DFT results

Compound	Space group	Case	Method	Result	expt.
rhombohedral Li2La2Co15	R-3m, no. 166	-	DFT-r2SCAN	largest atomic magnetic moment 1.90 μB; J_s 1.12 T; Fermi-level spin polarization magnitude 62 %; energy of the lowest non-ferromagnetic order relative to the ferromagnetic state 155 meV per magnetic atom	-
ilmenite CoTiO3	-	-	r2SCAN+U	shear modulus of elasticity 77 GPa; E 204 GPa	-
orthorhombic MnFeGa	Pnma, no. 62	-	DFT-r2SCAN	compression modulus 126 GPa	-
hexagonal CaSO4	P6222, no. 180	-	DFT-r2SCAN	crystal density 2.55 g/cc; ΔE vs. competing phases 13 meV/atom; cohesive energy per atom 5.11 eV/atom	density 2.61 g/cm³ (soluble anhydrite, 298 K); CaSO4 (Cmcm): cohesive energy 2887.8 kJ/mol (298.15 K, enthalpy of atomisation at 298 K)
ThMoC2	Pnma	(101) surface	DFT-r2SCAN	surface energy σ 2.0 J/m^2	-
rhombohedral MgInGaO4	R3m, no. 160	-	DFT-r2SCAN	crystal density 5.58 g/cc; ΔE vs. competing phases 30 meV/atom; cohesive energy per atom 4.87 eV/atom	-
L10 MnPd	P4/mmm, no. 123	-	the RPA on formation and cohesion (on r2SCAN's orbitals)	atomisation energy per atom within the random phase approximation (RPA) 3.60 eV/atom	-
tetragonal Ba3Ti2O7	I4/mmm, no. 139	-	DFT-r2SCAN	net magnetization 0.0 μB/atom	-